Sn<sub>2</sub>Te<sub>5</sub>(111) (C2/m) by r²SCAN -> surface energy 0.2 J/m2
MgF2 (Pbcn), (010) surface by r²SCAN -> surface energy 0.9 J/m2